{"formula": "Pd2Au3Cu", "sg": "C2/m, No. 12", "case": "neutral vacancy on the palladium sublattice (VPd) (site 3 of 3), 36-atom cell, from the pure elements", "xc": "SevenNet-0 (machine-learned potential)", "defect formation enthalpy ΔH_f [eV]": 0.73}
{"formula": "Cs2NaVI6", "sg": "P-3m1", "case": "neutral Cs interstitial, 30-atom cell, from the pure elements", "xc": "WC", "remark": "doubtful: it includes the strain energy of another functional's geometry", "defect formation enthalpy ΔH_f [eV]": -1.90}